First-principles data

Calculations on hexagonal ZnLa2P2Te [#187] with PET-OMat-S (machine-learned potential) yield a lowest optical phonon at the zone centre (negative if imaginary) of 37.57 cm⁻¹.

Calculations on rhombohedral InAlAsSb [#160] (in the GaAlAsSb lattice) with DFT-PBE yield a lowest optical phonon at the zone centre (negative if imaginary) of 36.66 cm⁻¹.

With MACE-MPA-0 (machine-learned potential), we obtain for monoclinic InGaAl2Se6 [#8] a lowest optical phonon at the zone centre (negative if imaginary) of 37.24 cm⁻¹.

Calculations on CaZrNP [R3m] with PET-OMAD-S (machine-learned potential) yield a lowest optical phonon at the zone centre (negative if imaginary) of 140.7 cm⁻¹.

Calculations on zinc-blende boron phosphide (+2.4% biaxial strain parallel to (110)) with DFT-PBEsol yield a lowest optical phonon at the zone centre (negative if imaginary) of 759.8 cm⁻¹, a mean electronic relative permittivity of 9.389 and a long-wavelength refractive index (mean over directions) of 3.064. When unstrained BP (F-43m) is measured, the refractive index is 3 (at 632.8 nm, 298 K, Brewster angle). When unstrained BP (zinc-blende, F-43m) is measured, the electronic permittivity is 8.2.

With PET-OMAD-S (machine-learned potential), we obtain for rhombohedral ordered Ge0.75Si0.25 [#160] (-1% biaxial strain parallel to (10-10)) a lowest optical phonon at the zone centre (negative if imaginary) of 61.99 cm⁻¹.

Calculations on Ge3As4 [P31c] with DFT-PBEsol yield a lowest optical phonon at the zone centre (negative if imaginary) of 39.00 cm⁻¹.

Calculations on orthorhombic MgAl3 [#65] (-1.5% biaxial strain parallel to (001)) with MACE-MPA-0 (machine-learned potential) yield a lowest optical phonon at the zone centre (negative if imaginary) of 96.35 cm⁻¹.

With DFT-r2SCAN, we obtain for tetragonal LiFeP [#129] (-1.5% strain applied along the [001] axis) a lowest optical phonon at the zone centre (negative if imaginary) of 248.8 cm⁻¹.

Calculations on anatase titanium dioxide (+2% biaxial strain parallel to (001)) with GFN1-xTB (tight binding) yield a lowest optical phonon at the zone centre (negative if imaginary) of -97.88 cm⁻¹.

With DFT-PBEsol, we obtain for cubic BaPb3 [#221] a lowest optical phonon at the zone centre (negative if imaginary) of -33.88 cm⁻¹.

Calculations on MoAg [R-3m] with PET-OMat-S (machine-learned potential) yield a lowest optical phonon at the zone centre (negative if imaginary) of 89.41 cm⁻¹.

Calculations on trigonal YAlB2N4 [#156] with PET-OMat-S (machine-learned potential) yield a lowest optical phonon at the zone centre (negative if imaginary) of -66.35 cm⁻¹.

Calculations on cubic ordered AlSb0.25P0.75 [#215] (-1% strain applied along the [001] axis) with GFN1-xTB (tight binding) yield a lowest optical phonon at the zone centre (negative if imaginary) of 72.92 cm⁻¹.

With PET-OMat-S (machine-learned potential), we obtain for cubic zinc oxide [#216] ((111) in-plane biaxial strain of +3%, no out-of-plane cell relaxation) a lowest optical phonon at the zone centre (negative if imaginary) of 313.7 cm⁻¹.

Calculations on orthorhombic In3P2As [#44] with DFT-PBE yield a lowest optical phonon at the zone centre (negative if imaginary) of 55.99 cm⁻¹.

Calculations on rhombohedral aluminum carbide ((0001) in-plane biaxial strain of +3%, no out-of-plane cell relaxation) with CHGNet 0.3.0 (machine-learned potential) yield a lowest optical phonon at the zone centre (negative if imaginary) of 58.94 cm⁻¹.

With DFT-PBEsol, we obtain for antifluorite sodium oxide (+2.4% biaxial strain parallel to (110)) a lowest optical phonon at the zone centre (negative if imaginary) of 221.8 cm⁻¹, a mean electronic relative permittivity of 3.301 and a long-wavelength refractive index (mean over directions) of 1.817.

With DFT-PBEsol, we obtain for orthorhombic HYO2 [#31] a lowest optical phonon at the zone centre (negative if imaginary) of 113.6 cm⁻¹, a mean electronic relative permittivity of 3.710 and a long-wavelength refractive index (mean over directions) of 1.926.

With MACE-MPA-0 (machine-learned potential), we obtain for L12 Fe3Pt [#221] a lowest optical phonon at the zone centre (negative if imaginary) of 126.5 cm⁻¹.

With DFT (LDA), we obtain for orthorhombic ordered Si0.5Ge0.5 [#53] a lowest optical phonon at the zone centre (negative if imaginary) of 71.61 cm⁻¹.

Calculations on half-Heusler MgAuSn [#216] (at 3 gigapascals) with DFT-PBE yield a lowest optical phonon at the zone centre (negative if imaginary) of 135.6 cm⁻¹.

With PET-OMat-S (machine-learned potential), we obtain for a freestanding sheet of GaAlO3 a lowest optical phonon at the zone centre (negative if imaginary) of 76.08 cm⁻¹.

With MACE-MPA-0 (machine-learned potential), we obtain for rhombohedral ordered In0.6Ga0.4Sb [#160] a lowest optical phonon at the zone centre (negative if imaginary) of 26.84 cm⁻¹.

With PET-OMat-S+D3(BJ) (machine-learned potential), we obtain for triclinic ordered Sb2Se0.5Te2.5 [#1] a lowest optical phonon at the zone centre (negative if imaginary) of 40.26 cm⁻¹.

Calculations on rhombohedral YSc2In2N5 [#160] with DFT-PBE yield a lowest optical phonon at the zone centre (negative if imaginary) of 74.38 cm⁻¹.

Calculations on tetragonal tin monophosphide [#107] (-2% biaxial strain parallel to (001)) with DFT-PBE yield a lowest optical phonon at the zone centre (negative if imaginary) of 221.0 cm⁻¹.

Calculations on cubic AsTe [#225] (-1% biaxial strain parallel to (001)) with rev-vdW-DF2 yield a lowest optical phonon at the zone centre (negative if imaginary) of 136.6 cm⁻¹.

With PET-OMAD-S (machine-learned potential), we obtain for trigonal MgCd3S2Se2 [#156] a lowest optical phonon at the zone centre (negative if imaginary) of 27.96 cm⁻¹.

Calculations on In3GaSb4 [P3m1] with PET-OMAD-S (machine-learned potential) yield a lowest optical phonon at the zone centre (negative if imaginary) of 28.27 cm⁻¹.

With PBE+D3(BJ), we obtain for cubic sodium hydride [#225] (+2.4% strain applied along the [001] axis) a lowest optical phonon at the zone centre (negative if imaginary) of 472.3 cm⁻¹, a mean electronic relative permittivity of 3.138, a long-wavelength refractive index (mean over directions) of 1.772 and a birefringence (extraordinary less ordinary index) of 0.015. As measured, unstrained NaH (Fm-3m) has a refractive index of 1.47 (at 589 nm, 298 K).

With optB88-vdW, we obtain for C15 ZrZn2 [#227] (at 7.5 gigapascals) a lowest optical phonon at the zone centre (negative if imaginary) of 112.2 cm⁻¹.